Crystal, System, Theory, Remark, Shortest H···H distance between the molecule and an inhibitor [Å], Zr height of the precursor above the pristine layer's top heavy atom [Å], net Bader charge of the adsorbed molecule [e]
amorphous HfO2 with 6.7 OH/nm², "(cyclopentadienyl)tris(dimethylamido)zirconium adsorbed on a full inhibitor layer of (dimethylamino)trimethylsilane (bound by SiMe3(NMe2) + H* → SiC3H9* + C2H7N; 2.5 per nm²), simulation cell cross-section 1.19 nm²", r2SCAN+rVV10, one patch of a glass that a learned potential made, 2.07, 1.0, 0.01